Simulation summary

When the reaction SiH4(g) + Cl* → H* + SiH3Cl(g) (exchange with a surface group; the two bonds swap partners) at a surface Ge atom on Cl-covered Ge(111) (1.25 nm² cell) is calculated with HSE06-D3(BJ)//r²SCAN+rVV10 with a CCSD(T) cluster correction (remark: not checked against measurements), the forward reaction barrier from the adsorbed state is 2.05 eV, the ETS − E(separated reactants) is 1.88 eV, the backward barrier from the adsorbed products is 2.43 eV and the overall activation energy, largest rise from any state to a later one, with desorption included is 2.05 eV. When MoCl₄(ads) on H-precovered Mo(110) with an H areal density of 10.7 × 10^14 cm⁻² (1.12 nm² cell) is calculated with RPBE//rev-vdW-DF2 (remark: the same calculation in rev-vdW-DF2 missed its lab check on clean surfaces; it may split as it lands), the adsorbate binding energy (negative = attractive) is -2.12 eV. When antipolar orthorhombic Pbca ZrO₂ with a tin cation fraction of 25% (stress-free, one quasi-random Zr24Sn8O64 cell) is calculated with DFT-LDA (remark: not checked against measurements), the total energy relative to the ferroelectric orthorhombic phase (Pca21) is -9.0 meV per formula unit. We ran RPBE on an isolated Ir adatom on Ir(111) with 0.25 ML of Co substituted into the surface layer (remark: not checked against measurements; the added element's arrangement is assumed) and found that its surface migration energy by the hopping mechanism, easiest direction is 0.354 eV. When an O atom (bonded to 4 In; 3.45 Å from the defect) at interstitial H (charge -1; as H on metal; nearest metals In at 1.9 Å, In at 2.2 Å, In at 2.5 Å, In at 3.4 Å and In at 3.6 Å) in amorphous mixed oxide of indium, gallium and zinc in the atomic proportions 10:1:1 is calculated with r2SCAN meta-GGA (remark: not checked against measurements; a learned potential made the glass; usually not the lowest form at this charge; includes a lasting rearrangement of the glass; without the cell's charged background, about 0.2 eV higher per unit of positive charge; with the core hole its sign may differ), the initial-state O 1s core-level shift (CLS) from the mean O binding energy in the defect-free film is 0.25 eV and the O 1s binding energy shift in the initial-state approximation, relative to the same atom without the defect is 0.12 eV. We ran B2GP-PLYP-D3(BJ)//ωB97X-D3(BJ) on the gas-phase dissociative ionization e⁻ + Hguan → (CH3)2NC(NH)NCH(CH3)2 + iPr⁺ + 2 e⁻ (parent molecule: N,N'-diisopropyl-N'',N''-dimethylguanidine) (remark: this method's mean absolute error is over its lab check's limit) and found that its thermochemical threshold at 0 K is 10.66 eV. We ran r²SCAN-D4//ωB97X-D3(BJ) on gaseous AuF2 (name: gold difluoride) (remark: not checked against measurements) and found that its ionization energy (adiabatic) is 11.90 eV and its EA_v is 3.74 eV. When N₂O(ads) on a-SiO₂, Si-CH₃ site density 4.1 /nm² (coverage 0.69 per nm², intact) is calculated with rev-vdW-DF2//r²SCAN+rVV10 (remark: not checked against measurements; one small patch, and a learned potential made the glass), the electronic adsorption energy ΔE_ads, exothermic negative is -0.28 eV. We ran PBEsol ΔSCF on r²SCAN+rVV10 geometries on an N atom (bonded to 2 C and Ti; accepting an H bond from O; one of 3 alike) of intact adsorbed Ti(NMe2)4 on amorphous InGaZnO₄ surface at a coverage of 6.9 OH per nm² (coverage 0.86 per nm²) (remark: its lab check passed, but had no case like this; one small patch, and a learned potential made the glass; the surface is metastable, as it has a lower form) and found that its N 1s binding energy (referenced to the vacuum level of the adsorbate-free surface, calibrated to one measured line) is 402.62 eV. When Si_Hf in HfSiO₄ (hafnium(IV) silicate) (space group #141) (charge -2, atom: Si with 4 O at 1.89 to 2.44 Å, part of the defect) is calculated with r2SCAN meta-GGA, the ground-state q_Bader(Si) is 1.73 e and the change in Si Bader charge relative to the perfect crystal is -1.46 e. When a 5-layer stack of BN in Ab Ca Bc Ab Ba stacking (sites lettered from the bottom, anions in capitals) is calculated with r²SCAN+rVV10 (remark: not checked against measurements), the vacuum-aligned VBM (upper-side vacuum as zero, at 0.95 of the Γ-to-K path) is -6.095 eV, the contribution of layer 1 from the bottom to the valence band maximum is 0.00 %, the contribution of layer 2 from the bottom to the valence band maximum is 0.00 %, the contribution of layer 3 from the bottom to the valence band maximum is 1 %, the contribution of layer 4 from the bottom to the valence band maximum is 38 % and the contribution of layer 5 from the bottom to the valence band maximum is 61 %. When the gas-phase reaction MoHCl3 → MoCl2 + HCl is calculated with ωB97M-V//PBE0-D3(BJ) (remark: not checked against measurements; spin-contaminated; the products need a change of spin), the enthalpy of activation, ΔH‡, at T = 298 K for one step is 241.3 kJ/mol, the Δ‡G (one step, 298 K, 1 bar) is 233 kJ/mol, the Δ‡G (one step, 500 K, 1 bar) is 228 kJ/mol and the Δ‡G (one step, 700 K, 1 bar) is 224 kJ/mol. When the gas-phase reaction Si(OMe)3(SH) → Si(OMe)3 + SH is calculated with PBE0-D3(BJ) (remark: not checked against measurements), the bond dissociation energy at 298 K (as an enthalpy) is 397.2 kJ/mol and the ΔrS(298 K, 1 bar) is 155 J/(mol K). When the reaction HI* + F* → HF* + I* on Ru(0001) is calculated with rev-vdW-DF2, the d(I–H) at the transition state for the bond being cleaved is 1.70 Å, the forming H-F bond distance at the TS is 2.31 Å, the imaginary frequency of the transition state (magnitude, rigid slab) is 47 1/cm, the total net Bader charge of the adsorbed species in the TS geometry is -0.48 e and the ZPE(TS) − ZPE(reactant state) is 0.00 eV. When a non-bridging O bonded to one Al near the a-Al₂O₃/1L WSe₂ interface (1.0 Å into the amorphous Al2O3 from interface 2) is calculated with TASK (remark: one site in one model; a nearby site is lower; a lower state of another sort isn't counted; the defect moves or rebonds away from this site; not converged with the cell's size; the same calculation in HSE06 missed its lab check), the effective electron correlation energy, U_eff, of the defect in charge state 0 is -1.12 eV. We ran r²SCAN+rVV10 on Ta6 cluster on Cu(100) (lowest form found, unreacted with the surface) (remark: this method missed its lab check; a larger cell may hold a lower, longer shape; rests on an intact structure that is metastable against reacting with the surface) and found that its energy per atom to break the cluster up completely into isolated adatoms on the surface is 1.97 eV, its detachment energy of one atom to an isolated adatom is 2.36 eV, its formation energy per atom relative to the bulk metal is 1.74 eV, its per-atom atomisation energy of the adsorbed cluster into gas-phase atoms, leaving the clean slab is 6.57 eV, its E_4 + E_2 − EN (adsorbed clusters, N the total number of atoms) is 2.30 eV and its E_3 + E_3 − EN (adsorbed clusters, N the total number of atoms) is 2.62 eV. When Fᵢ in TiSi (titanium monosilicide) (space group #62) (under 1 bar of F2, if no compound forms) is calculated with r2SCAN meta-GGA (remark: not checked against measurements), the log10 of the fluorine solubility (atoms per host atom) at 800 °C is -2.1. When bis(ethylcyclopentadienyl)ruthenium adsorbed on AlN(0001) with θ(NH₂) = 0.75 and θ(NH₃) = 0.25 per top-layer Al atom (1.00 nm² cell) is calculated with optB88-vdW//r²SCAN+rVV10 (remark: not checked against measurements; crowded by its periodic images; the polar slab has an unscreened field), the adsorption energy for molecular (undissociated) adsorption, negative if favourable is -1.01 eV. We ran RPBE on rescaled r²SCAN geometries on I bound to the Ti vacancy in TiN (titanium(III) nitride) (space group #225) (remark: not checked against measurements; the small cell strains the interstitial, raising its energy) and found that its log₁₀ cv for 50% I trapping at 100 °C (cv in vacancies per host atom) is -58.6, its log₁₀ cv for 50% I trapping at 400 °C (cv in vacancies per host atom) is -32.6 and its log₁₀ cv for 50% I trapping at 800 °C (cv in vacancies per host atom) is -20.5. When the Cd–Sb pair (neutral atoms, isolated) (lowest electronic state found, spin-unrestricted) is calculated with scalar-relativistic Hartree-Fock (remark: unlike r2SCAN's), the excess of α over β electrons at an interatomic distance of 0.5 Å is 3, the excess of α over β electrons at an interatomic distance of 0.6 Å is 3, the excess of α over β electrons at an interatomic distance of 2.2 Å is 3 and the excess of α over β electrons at an interatomic distance of 2.4 Å is 3. When a C atom (bonded to 2 H, O and C) of intact adsorbed BuOH on amorphous Al₂O₃ surface at a coverage of 7.2 OH per nm² (coverage 0.90 per nm²) is calculated with HSE06 ΔSCF on r²SCAN+rVV10 geometries (remark: one small patch, and a learned potential made the glass; the surface is metastable, as it has a lower form), the C 1s binding energy (referenced to the vacuum level of the adsorbate-free surface, calibrated to one measured line) is 292.48 eV. When the unimolecular decomposition of SnF(NH₂)₃(g) to Sn(NH₂)₃(g) and F(g) is calculated with r²SCAN-D4//ωB97X-D3(BJ) (remark: not checked against measurements), the bond dissociation energy at 0 K is 4.86 eV. We ran r2SCAN meta-GGA on an In atom (bonded to 5 O at 2.02 to 2.30 Å) (the lower in coupling of 2 such) in amorphous indium zinc oxide with an atomic In:Zn ratio of 1:1 (defect-free, quenched sample 1) (remark: such values missed their lab check, which had only other elements; a learned potential made the glass; the sign means little, as η is near 1) and found that its C_Q(¹¹⁵In) is -296 MHz and its quadrupolar asymmetry parameter ηQ is 0.96. When a vacuum-separated ZrO₂ (101) slab containing 8 cation planes and constructed from the nonpolar orthorhombic structure (space group Pbcn) (indexed on a 5.0 × 5.6 × 5.2 Å cell, with 3 H2O taken up on each face per 41 Å² cell) is calculated with PBEsol on r²SCAN+rVV10 geometries (remark: not checked against measurements; the Pbcn crystal isn't quite a minimum; sensitive to the arrangement of H), the absolute electrostatic potential energy difference between the vacuum regions on either side of the slab is 0.00 eV. We ran RPBE//r²SCAN+rVV10 on the reaction 1/2 Cl2(g) → Cl(surface) on Cl/Pd(110) with 1.2 Cl atoms nm⁻² adsorbed on the originally clean surface (0.86 nm² cell) (remark: r2SCAN+rVV10 missed its lab check; its electronic state is in doubt; r2SCAN+rVV10's magnetism here may be an artefact) and found that its cumulative average reaction energy up to this coverage, starting from zero is -1.54 eV. We ran RPBE//rev-vdW-DF2 on MoOBr₄ on a tetragonal MoSi₂(110) surface terminated by both Mo and Si atoms (remark: the same calculation in rev-vdW-DF2 missed its lab check on binding energies) and found that its harmonic ΔG_ads at 200 °C, 10 Pa is -2.12 eV, its harmonic ΔG_ads at 300 °C, 10 Pa is -1.84 eV and its harmonic ΔG_ads at 400 °C, 10 Pa is -1.56 eV. When a neutral P atom on Ge's site in clean Ge(001)-(2×1) surface, εxx = εyy = −3.0% (1.20 nm² cell) is calculated with HSE06-D3(BJ)//r²SCAN+rVV10 (remark: r2SCAN+rVV10 missed its lab check), the layer-9-to-top-layer segregation energy, negative values favour segregation is -1.02 eV, the E_seg, 9th → 2nd layer (negative if favorable) is -0.62 eV, the segregation energy from layer 9 to layer 3 (between dimer rows), negative if favorable is -0.21 eV, the segregation energy from the ninth to the third atomic layer (under a dimer row), negative if favourable is -0.69 eV, the segregation energy from layer 9 to layer 4 (between dimer rows), negative if favorable is -0.20 eV and the segregation energy from the ninth to the fourth atomic layer (under a dimer row), negative if favourable is -0.58 eV. When a Cᵢ-Ga_Si pair in Si (elemental silicon) (charge 0, spin 1/2, about C2v symmetry, nucleus: Si with 4 Si at 2.33 to 2.36 Å, 3.23 Å from the atom with the most spin, mean of 4 alike) is calculated with PBEsol on HSE06 geometries, the site spin magnetisation (Voronoi-cell integration) is 0.035 electrons. When a V_Ga-Sc_Ga pair in GaN (gallium mononitride) (net spin 1 μB at charge -2 and 0 μB at charge -3) is calculated with DD-r²SCAN (remark: such values missed their lab check), the energy released on relaxing charge state -2 from the equilibrium geometry of charge state -3 to its own is 0.61 eV, the Huang–Rhys factor for lattice relaxation after the charge-state change -3 → -2, evaluated in charge state -2 is 14, the 1D effective phonon energy ħΩ, charge -2, -2/-3 CCD is 38 meV, the energy released on relaxing charge state -3 from the equilibrium geometry of charge state -2 to its own is 0.68 eV, the Huang–Rhys factor for lattice relaxation after the charge-state change -2 → -3, evaluated in charge state -3 is 15 and the 1D effective phonon energy ħΩ, charge -3, -2/-3 CCD is 41 meV. We ran HSE06 hybrid DFT on C_Mg in MgO (magnesium monoxide) and found that its most positive stable charge state is 2 e and its lowest stable charge state q is -2 e. We ran rev-vdW-DF2//r²SCAN+rVV10 on the reaction Ga* + 3 F* + 2 H2O(g) → Ga vacancy + GaF(OH)2(g) + 2 HF(g) at a top Ga atom (originally bonded to 3 F and 2 O) on fluorinated β-phase Ga₂O₃(010) with 11.6 F per square nanometre (1.37 nm² cell) (remark: r2SCAN+rVV10 missed its lab check on which materials etch; the surface is metastable, as it has a lower form) and found that its overall reaction energy per removed atom is 4.32 eV. We ran binary-encounter-Bethe (BEB) theory on Hartree-Fock orbitals with an ωB97M-V threshold on gaseous BCl3(py) (name: trichloro(pyridine)boron) (remark: not checked against measurements) and found that its maximum total ionisation cross section by electron impact is 22.3 Å² and its peak position of the electron-impact ionization cross section is 74 eV.